First-principles data

CoGeF8 (Imm2) by DFT (r2SCAN) -> ρ 4.10 g cm⁻³, crystal binding energy relative to isolated atoms 3.70 eV per atom
BiXeBr3 (Fd-3m) by r²SCAN+rVV10 -> ρ 4.41 g cm⁻³, decomposition energy ΔE_d (compound minus competing phases) 94 meV per atom, crystal binding energy relative to isolated atoms 1.99 eV per atom
Cu2O(PO4) (C2/m) by DFT (r2SCAN) -> ρ 4.29 g cm⁻³, decomposition energy ΔE_d (compound minus competing phases) 51 meV per atom, crystal binding energy relative to isolated atoms 4.57 eV per atom
RbNi2Se2 (I4/mmm) by r²SCAN+rVV10 -> ρ 5.78 g cm⁻³, decomposition energy ΔE_d (compound minus competing phases) 42 meV per atom, crystal binding energy relative to isolated atoms 3.84 eV per atom, density of states at the Fermi energy 0.59 per eV per atom
CoIr2Pd2 (R-3m) by DFT (r2SCAN) -> ρ 15.63 g cm⁻³, decomposition energy ΔE_d (compound minus competing phases) 29 meV per atom, crystal binding energy relative to isolated atoms 5.42 eV per atom, density of states at the Fermi energy 0.85 per eV per atom
ordered Mg0.5Zn0.5Rh (Fm-3m) by DFT (r2SCAN) -> ρ 8.80 g cm⁻³, decomposition energy ΔE_d (compound minus competing phases) 1 meV per atom, crystal binding energy relative to isolated atoms 3.97 eV per atom, density of states at the Fermi energy 0.48 per eV per atom
Rb2PdAs2 (Cmcm) by DFT (r2SCAN) -> ρ 4.33 g cm⁻³, decomposition energy ΔE_d (compound minus competing phases) 12 meV per atom, crystal binding energy relative to isolated atoms 2.88 eV per atom
CdCrO4 (I4_1/amd) by DFT (PBE) -> ρ 4.69 g cm⁻³, decomposition energy ΔE_d (compound minus competing phases) 63 meV per atom, crystal binding energy relative to isolated atoms 4.44 eV per atom [measured: CdCrO4 (phase not stated): density 4.5 g/cm³]
Ba2OI2 (Ibam) by DFT (r2SCAN) -> ρ 4.95 g cm⁻³, crystal binding energy relative to isolated atoms 4.37 eV per atom
BaSbF5 (P4/nmm) by DFT (PBE) -> ρ 4.64 g cm⁻³, decomposition energy ΔE_d (compound minus competing phases) 34 meV per atom, crystal binding energy relative to isolated atoms 4.49 eV per atom
Cs3CrCl6 (P21/c) by DFT (PBE) -> ρ 3.10 g cm⁻³, decomposition energy ΔE_d (compound minus competing phases) 20 meV per atom, crystal binding energy relative to isolated atoms 3.20 eV per atom
Ag4P2O7 (Cm) by DFT (r2SCAN) -> ρ 5.20 g cm⁻³, decomposition energy ΔE_d (compound minus competing phases) 25 meV per atom, crystal binding energy relative to isolated atoms 4.32 eV per atom [measured: Ag4P2O7 (phase not stated): density 5.306 g/cm³ (280.7 K)]
ScFeH7 (R3m) by DFT (PBE) -> ρ 2.82 g cm⁻³, decomposition energy ΔE_d (compound minus competing phases) 20 meV per atom, crystal binding energy relative to isolated atoms 2.98 eV per atom
NiAs-type MgTe by DFT (r2SCAN) -> ρ 4.79 g cm⁻³, crystal binding energy relative to isolated atoms 2.99 eV per atom [measured: MgTe (phase not stated): density 3.86 g/cm³, cohesive energy 132 kcal/mol (four-coordinate structure)]
Co2VSb (Fm-3m) by DFT (r2SCAN) -> ρ 9.00 g cm⁻³, crystal binding energy relative to isolated atoms 4.21 eV per atom, density of states at the Fermi energy 0.631 per eV per atom
Ti5ReMn2 (I4/mmm) by DFT (r2SCAN) -> ρ 7.13 g cm⁻³, crystal binding energy relative to isolated atoms 4.84 eV per atom, density of states at the Fermi energy 0.918 per eV per atom
GdPaPt2 (Amm2) by DFT (r2SCAN) -> ρ 14.45 g cm⁻³, decomposition energy ΔE_d (compound minus competing phases) -12 meV per atom, crystal binding energy relative to isolated atoms 6.59 eV per atom, density of states at the Fermi energy 0.78 per eV per atom
LuHfHO3 (P21) by DFT (PBE) -> ρ 9.40 g cm⁻³, decomposition energy ΔE_d (compound minus competing phases) 54 meV per atom, crystal binding energy relative to isolated atoms 6.49 eV per atom
K2PtAs2 (Cmcm) by DFT (PBE) -> ρ 4.82 g cm⁻³, decomposition energy ΔE_d (compound minus competing phases) -99 meV per atom, crystal binding energy relative to isolated atoms 3.15 eV per atom
K3(B12H12)I (R-3m) by DFT (r2SCAN) -> ρ 1.91 g cm⁻³, decomposition energy ΔE_d (compound minus competing phases) 6 meV per atom, crystal binding energy relative to isolated atoms 4.29 eV per atom
FeScO3 (Pnma) by r²SCAN+U -> ρ 4.43 g cm⁻³, decomposition energy ΔE_d (compound minus competing phases) 29 meV per atom
Cs2HfF6 (P-3m1) by DFT (PBE) -> ρ 4.88 g cm⁻³, decomposition energy ΔE_d (compound minus competing phases) -51 meV per atom, crystal binding energy relative to isolated atoms 5.09 eV per atom
Mn3O2S (C222_1) by DFT (PBE) -> ρ 4.33 g cm⁻³, crystal binding energy relative to isolated atoms 4.63 eV per atom
YPt2 (Cmcm), no spin by DFT (r2SCAN) -> ρ 13.79 g cm⁻³, crystal binding energy relative to isolated atoms 6.38 eV per atom, density of states at the Fermi energy 0.39 per eV per atom
Bi4MnSe7 (C2/m) by r²SCAN+rVV10 -> ρ 7.28 g cm⁻³, decomposition energy ΔE_d (compound minus competing phases) 10 meV per atom, crystal binding energy relative to isolated atoms 3.22 eV per atom
Mn2(CN2)S (P-6m2) by DFT (r2SCAN) -> ρ 3.76 g cm⁻³, decomposition energy ΔE_d (compound minus competing phases) 46 meV per atom, crystal binding energy relative to isolated atoms 4.97 eV per atom
Tl2IBr (Fm-3m) by rev-vdW-DF2 -> ρ 7.44 g cm⁻³, decomposition energy ΔE_d (compound minus competing phases) 13 meV per atom
Li4LaBr5 (R3m) by HSEsol -> ρ 4.39 g cm⁻³, decomposition energy ΔE_d (compound minus competing phases) 24 meV per atom
K2TaBr6 (I4/mmm) by DFT (r2SCAN) -> ρ 4.18 g cm⁻³, crystal binding energy relative to isolated atoms 3.43 eV per atom
V2W (P-3m1) by DFT (r2SCAN) -> ρ 11.18 g cm⁻³, decomposition energy ΔE_d (compound minus competing phases) -8 meV per atom, crystal binding energy relative to isolated atoms 5.83 eV per atom, density of states at the Fermi energy 1.12 per eV per atom
Mn4SeS3 (P3m1) by DFT (r2SCAN) -> ρ 3.69 g cm⁻³, decomposition energy ΔE_d (compound minus competing phases) 10 meV per atom, crystal binding energy relative to isolated atoms 4.10 eV per atom
FePO4 (P1) by r²SCAN+U -> ρ 2.27 g cm⁻³ [measured: FePO4 (phase not stated): density 3.04 g/cm³]